According to r²SCAN, Zr6RuBi2 in P31m has a lattice parameter a of 7.985 angstrom and a lattice constant c of 3.680 angstrom. According to GGA-PBEsol, Mo_i× in WMo3S6Te2 in P-6m2 (simulation box of 36 atoms) (remark: doubtful: the cells may differ in a second way, such as a distortion that only some of them made, so their differences needn't come from the stated change) has a total magnetic moment per cell of 0.000 μ_B and a highest spin moment of any atom of 0.000 μ_B. According to AM05, V_Ga× (site 4 of 4) in Ga3As2Sb in R3 (pure-element reservoirs, 24-atom supercell) (remark: doubtful: it includes the strain energy of another functional's geometry) has a ΔE_f of 2.71 eV. At the HSE level, Pb substituting for Bi in a sheet of NiBi2F8 (1 in 6) (remark: not the ground state) shows an electron affinity χ of 6.99 eV. At the GGA-PBEsol level, the (100) surface of WPd2 in Immm (t_film = 6.9 Å) shows a vacuum work function of 4.77 eV. According to GGA-PBEsol, the (001) surface of silver tellurite (Ag2TeO3) in P21/c (t_film = 3.6 Å) has a surface energy per unit area of 0.21 J/m^2. According to HSE, the (100) surface of tetragonal zircon BiVO4 in I41/amd (11.0 Å film) has an electron affinity χ of 4.37 eV. At the GGA-PBEsol level, Mg2Al3InTe8 in Pm shows a direction-averaged hole mass m_h (harmonic mean) of 0.365 mₑ and a formation energy referenced to the Ama2 phases of MgAl2Te4 and MgIn2Te4 of 3.741 meV/atom. At the PET-OMat-S (machine-learned potential) level, ZrTi3Ni8 in Immm shows a θ_D from elastic constants of 339.2 K. At the HSE level, Ba5Ag2Sn in Fmmm shows a density of states within about 0.4 eV of the Fermi energy of 0.751 states/eV per atom. According to HSE, the (001) surface of Ti2GeO6 in P42/mnm (t_film = 13.2 Å) has an electron affinity χ of 3.83 eV. According to SevenNet-0 (machine-learned potential), Fe4Se3S3 in R32 has a V/N of 15.4 Å³/atom. At the GGA-PBEsol level, ZrTiPt2Pd4 in P4/mmm (remark: doubtful: the average over energy may be far from the value at the Fermi level itself, and can even change the other way) shows a density of states within about 0.4 eV of the Fermi energy of 0.547 states/eV per atom. At the LDA level, Hf_Bi (site 2 of 2) in Bi2O2ClBr in P4mm (substituted fraction x = 1/8) shows a substitution energy of -3.61 eV. According to GGA-PBEsol, N_i× in La2Au4Ga3Si in P-4m2 (simulation box of 30 atoms) has a density of states within about 0.4 eV of the Fermi energy of 0.456 states/eV per atom. According to GGA-PBEsol, V_Ba× (next to 4 Ir and 4 Sn) in Ba2Ir2SnSi in P4mm (pure-element reservoirs, 24-atom supercell) has a ΔE_f of 1.46 eV.